gaseous [La(NEt2)3]2 was studied in PBE0-D3(BJ), where its shortest La-N distance, centre to ligand equals 2.274 Å, its longest lanthanum-nitrogen distance from centre to ligand equals 2.575 Å, its IAO atomic charge at the La center equals 1.07 e, its central-atom La charge from Bader charge analysis equals 2.02 e and its M–M distance, where M is the central atom equals 3.844 Å. the 180° domain wall on (11-20) in wurtzite Zn0.917Mg0.083O (the armchair inversion boundary, one random arrangement of 240 sites) was studied in r2SCAN+rVV10, where its unit-cell edge a of a single domain equals 3.229 Å and its single-domain lattice constant c equals 5.187 Å. Within optB88-vdW//rev-vdW-DF2, the surface step [CuO(Me-amd)]_ads → [CuO]_ads + [Me-amd]_ads on the Cu(111) facet (Me-amd: N,N'-dimethylacetamidinate) (remark: this method puts whole depositions too far uphill) is found to have a Δ$_{r}$E for separately adsorbed species of 0.76 eV. An inhibitor layer of (dimethylamino)trimethylsilane (bound by SiMe3(NMe2) → SiC5H14N* + ½ H2) on pristine (100) surface of TiN (A = 1.78 nm², θ = 0.6 molecules nm⁻²) was studied in r2SCAN+rVV10 (remark: its electronic state is in doubt; this layer may not form), where its van der Waals footprint of the molecules as a fraction of the surface area equals 0.24, its largest gap diameter equals 10.7 Å and its average height of each molecule's highest atom above the surface equals 5.4 Å. As substituting for Si at the Σ5 (310)[001] symmetric tilt grain boundary in diamond-cubic Si (substituting for Si 1.0 Å from the boundary plane, charge +1, one solute atom per 0.94 nm²) was studied in r2SCAN (remark: not checked against measurements; no finite-size charge correction), where its solute binding energy relative to a substitutional site in bulk Si, negative if bound equals -0.04 eV. interstitial Ru in amorphous LaAlO$_{3}$ (ensemble mean over amorphous models, lowest-energy site in each) was studied in HSE06 on r2SCAN geometries (remark: not checked against measurements; a learned potential made the glass), where its (+4/+3) transition level above the valence band equals 1.52 eV, its (+3/+2) triple donor level above the valence band equals 2.16 eV, its (+2/+1) double donor level above the valence band equals 2.82 eV, its (+1/0) donor level above the valence band equals 3.59 eV and its acceptor ionization energy (0/-1) equals 3.95 eV. Within CCSD(T)//ωB97X-D3(BJ), the gas-phase ion-pair formation e⁻ + ZnEtBr → ZnEt⁺ + Br⁻ + e⁻ (remark: not checked against measurements) is found to have a thermochemical threshold at 0 K of 7.84 eV. Within r2SCAN with HSE06 band edges, a Ga dopant on a Zn site in wurtzite ZnO (space group P6$_{3}$mc) (remark: a further charge may be stable; this method missed its lab check) is found to have a highest stable defect charge state of 1 e and a lowest stable charge state of 0.00 e. Within r2SCAN, a Ga atom (bonded to 4 O at 1.80 to 1.94 Å) in amorphous mixed oxide of indium, gallium and zinc in the atomic proportions 4:2:3 (defect-free, melt-quenched sample 3) (remark: such values missed their lab check; a learned potential made the glass) is found to have a quadrupole interaction constant C_Q of the ⁷¹Ga nucleus of -22.9 MHz and an asymmetry η$_{Q}$ of the quadrupole coupling tensor of 0.86. Within r2SCAN, vacancy-mediated migration of Al in molybdenum nitride MoN (space group Pnma) (Mo-site substitution plus Mo vacancy, b < c < a cell convention) (remark: this method missed its lab check; the perfect host can distort, which makes this less sure; a structure wasn't relaxed in its final electronic state) is found to have an activation energy of diffusion at a fixed vacancy concentration of 2.33 eV. The reaction InI* + F* + HI(g) → InI2* + HF(g) at a top In atom (originally bonded to 3 O and 3 F) on fluorinated (111) facet of bixbyite In$_{2}$O$_{3}$ carrying 3.4 F per square nanometre (lateral cell area of 1.78 nm²) was studied in r2SCAN+rVV10 (remark: not checked against measurements; a state may be metastable), where its energy change on ligand uptake equals -0.37 eV. the breaking of the Si-C bond in a cluster model of SiC or SiCO, SiF$_{3}$-CH$_{2}$CH$_{2}$SiH$_{3}$, by H2O in the aqueous phase (competing associative path, not the lowest found, 3 extra explicit waters, pure water) was studied in ωB97M-V/SMD//B3LYP-D4 (remark: this method missed its lab check), where its activation free energy at 25 °C (largest rise from the reactants or any earlier minimum) equals 148.5 kJ/mol. Within CCSD(T)//ωB97X-D3(BJ), the gas-phase ion-pair formation e⁻ + SiMe3(NC4H8) → SiMe2(NC4H8)⁺ + CH3⁻ + e⁻ (ligand: pyrrolidino) (remark: not checked against measurements) is found to have a thermochemical threshold at 0 K of 9.11 eV. Within r2SCAN+rVV10, ZrCl4 adsorbed on Ge(100)-(2×1), with one H on each dimer atom (coverage 0.78 per nm², intact) is found to have a sum of the net atomic Bader charges over the adsorbate of -0.08 e and an adsorption-induced change in vacuum level, ΔE$_{vac}$ of 0.38 eV. The ligand transfer F* + HI → I* + HF, which hands I to a top Si atom (originally bonded to 3 O and 1 F) on crystalline SiO$_{2}$ in the α-cristobalite form, (101) face, with 4.9 F atoms/nm² (lateral cell area of 1.63 nm²) was studied in r2SCAN+rVV10, where its bond length of the newly formed I–Si bond in the product state equals 2.40 Å. Within RPBE on r2SCAN+rVV10 geometries, Rh adatom on free-standing N-doped monovacancy graphene, with the 3 atoms around the C vacancy replaced by N (remark: not checked against measurements; assumes that the spin changes freely; leaving the opening costs more) is found to have a through-plane migration barrier across the sheet from the landing site of 2.18 eV.